Relaxed structures from a DFT study of an O vacancy near the interface of amorphous Al2O3 on amorphous SiO2

They can include metastable forms and reference structures, such as a clean host or a free molecule. Learned potentials proposed many of the starting structures, and made any amorphous part.

A reaction's end (Al52HO147Si35, charge +1), relaxed in HSE06:
235
Lattice="11 0 0 0 11 0 0 0 24.3453" pbc="T T T"
Al 2.133 8.919 0.011
Al 2.781 2.493 0.121
O 1.04 2.005 0.256
Si 7.082 7.428 0.273
O 3.965 8.954 0.302
Si 8.919 5.23 0.407
O 2.973 6.042 0.356
Al 6.036 4.752 0.592
O 2.166 10.586 0.68
Al 10.599 2.909 0.776
Al 0.493 0.406 0.91
O 9.732 1.458 1.244
O 7.706 4.383 1.153
O 6.042 6.503 1.172
Al 9.86 7.819 1.199
O 8.089 8.313 1.234
O 9.601 6.083 1.64
O 1.802 8.113 1.582
Al 3.711 10.299 1.56
O 5.004 0.481 1.676
O 2.802 3.319 1.74
Al 2.408 6.492 1.923
O 5.499 4.083 2.103
O 10.973 3.587 2.353
Al 8.587 1.263 2.563
O 10.518 8.578 2.584
O 0.57 10.944 2.649
O 7.5 10.875 2.672
Al 7.441 9.131 2.81
Al 4.143 3.411 2.858
O 1.318 5.509 2.914
Al 5.474 6.811 2.91
O 5.854 8.478 2.919
Al 1.243 9.273 2.875
Al 7.219 4.134 2.995
Al 10.381 5.184 2.981
O 7.185 2.3 3.056
Al 1.592 3.649 3.063
O 3.065 9.937 3.148
Al 5.943 0.94 3.195
O 3.712 6.545 3.176
O 8.829 4.433 3.671
O 4.55 2.049 3.851
O 6.373 5.609 3.916
O 9.6 1.383 4.01
O 1.68 2.09 4.024
Al 0.33 0.954 4.061
O 8.411 8.42 4.07
O 3.063 4.093 4.166
O 10.254 6.29 4.318
Al 10.211 8.024 4.324
O 1.004 8.569 4.492
O 5.588 10.824 4.604
Al 3.066 5.813 4.737
Al 3.907 10.257 4.659
Al 3.202 2.241 5.083
Al 9.176 5.205 5.334
O 10.847 3.306 5.447
Al 9.373 2.376 5.461
O 0.263 10.91 5.52
O 3.018 0.479 5.627
O 3.581 8.776 5.586
O 4.414 5.72 5.802
Al 6.244 5.947 5.754
Al 7.907 8.227 5.785
O 8.351 3.68 6.038
O 8.025 6.401 5.962
Al 1.889 8.321 5.955
O 1.999 6.568 6.082
O 7.983 10.048 6.093
Al 6.512 0.041 6.182
O 6.125 7.732 6.153
O 9.852 8.361 6.169
Al 9.696 10.427 6.465
Al 1.616 0.121 6.644
O 6.571 1.684 6.553
O 3.477 3.02 6.662
O 10.311 5.488 6.725
O 9.478 1.231 6.771
Al 4.747 8.528 6.88
O 6.093 4.609 7.008
Al 7.101 3.18 7.145
Al 10.963 3.925 7.054
O 5.597 10.017 7.226
Al 4.338 4.576 7.27
O 1.716 9.476 7.356
Al 9.823 6.911 7.627
O 1.286 1.457 7.716
O 1.532 4.237 7.694
Al 1.833 5.945 7.836
O 10.137 10.475 8.195
Al 2.512 2.828 8.274
O 3.534 5.877 8.323
Al 10.514 1.309 8.353
O 10.113 3.104 8.386
O 0.471 6.966 8.456
O 8.767 8.123 8.505
O 4.018 8.749 8.506
O 8.719 5.7 8.742
O 7.346 3.308 8.943
O 4.248 3.602 8.943
Al 2.454 9.369 9.029
Al 5.718 9.616 8.98
Al 8.936 9.712 9.23
O 7.325 10.394 9.303
Al 8.967 4.051 9.352
Al 7.753 7.006 9.409
O 6.231 7.921 9.607
O 5.059 0.112 9.709
Al 5.817 3.646 9.831
O 1.928 2.723 9.953
O 2.434 10.856 9.959
Al 3.705 5.345 10.134
O 10.839 1.024 10.181
O 1.759 5.449 10.169
Al 0.683 6.874 10.245
O 1.902 8.202 10.306
O 5.6 5.289 10.371
Al 6.669 0.64 10.51
Al 1.584 1.229 10.826
O 9.513 9.867 10.839
O 8.295 1.223 10.9
O 9.777 4.157 10.889
O 5.917 2.403 11.097
O 7.777 6.736 11.134
O 4.006 6.87 11.112
Al 4.032 10.828 11.109
Si 9.648 0.413 11.204
Al 5.859 6.969 11.206
O 10.311 7.248 11.173
Al 1.523 3.951 11.287
Si 2.937 7.979 11.623
O 3.33 4.151 11.676
O 3.692 9.32 11.864
O 5.807 10.919 11.935
O 3.073 0.96 12.073
Si 9.051 7.065 12.147
O 0.941 2.358 12.199
O 7.597 3.97 12.225
Si 9.175 4.282 12.387
Si 6.442 2.952 12.594
O 0.919 4.954 12.607
O 10.177 0.62 12.713
O 2.006 7.371 12.77
O 6.007 7.763 12.766
O 9.264 5.743 13.042
O 8.569 8.226 13.156
Si 10.781 2 13.317
O 5.32 3.858 13.323
Si 3.719 4.021 13.272
O 9.735 3.192 13.407
Si 6.094 0.237 13.496
O 6.861 1.68 13.501
Si 1.666 5.978 13.568
Si 3.241 1.099 13.706
Si 7.065 8.399 13.79
O 3.123 2.686 13.993
O 3.097 5.307 14.034
O 6.891 10.004 14.11
O 4.656 0.495 14.182
O 2.141 0.209 14.469
O 0.731 6.402 14.789
O 0.15 1.724 14.855
O 6.968 7.708 15.249
Si 1.055 0.62 15.597
O 0.242 10.36 16.147
Si 0.018 6.497 16.211
O 9.833 5.41 16.417
O 10.386 7.967 16.453
O 1.808 1.296 16.833
Si 6.85 7.804 16.847
O 1.15 6.234 17.323
O 5.412 7.224 17.317
Si 10.706 9.322 17.261
O 7.095 9.377 17.299
O 7.815 6.691 17.511
O 8.198 1.147 17.602
Si 8.85 5.484 17.706
O 1.63 3.689 17.791
O 8.216 3.977 17.9
O 3.216 8.242 17.968
O 9.449 9.929 18.053
Si 7.971 10.547 18.06
Si 1.824 2.15 18.173
Si 1.843 5.196 18.316
O 3.411 5.612 18.338
Si 4.222 7.029 18.352
O 0.742 8.997 18.447
Si 8.041 2.497 18.556
O 3.256 1.958 18.904
O 9.732 6.015 18.968
Si 2.221 8.933 19.02
O 0.726 1.552 19.241
O 6.549 2.27 19.179
O 2.693 10.424 19.322
O 7.267 10.74 19.52
O 9.082 2.456 19.836
O 1.096 5.244 19.772
O 4.704 7.175 19.917
Si 3.329 0.738 19.963
Si 6.353 0.949 20.113
O 4.846 0.442 20.279
Si 10.628 5.749 20.276
O 2.32 8.037 20.373
Si 0.785 1.371 20.863
O 9.697 4.726 21.115
Si 3.654 7.495 21.111
O 2.362 1.15 21.235
Si 9.622 3.144 21.208
O 10.923 6.889 21.35
O 10.857 0.248 21.535
O 0.193 2.742 21.498
O 6.725 1.366 21.594
O 3.364 6.184 22.038
O 4.267 8.655 22.05
O 9.832 9.013 22.137
O 8.707 2.733 22.468
H 1.85 3.862 22.55
Si 10.938 7.907 22.58
Si 9.987 10.507 22.699
Si 7.677 1.541 22.851
O 1.441 8.438 22.89
O 8.562 0.196 22.992
O 2.545 3.928 23.224
O 5.197 10.787 23.346
Si 3.512 5.324 23.38
Si 4.98 9.235 23.352
O 4.99 4.735 23.597
O 6.328 8.364 23.598
O 7.971 6.262 23.885
O 10.449 7.347 24.014
O 6.746 1.928 24.116
O 10.734 10.346 24.126
O 10.007 4.24 24.188
Al 5.126 1.24 24.302
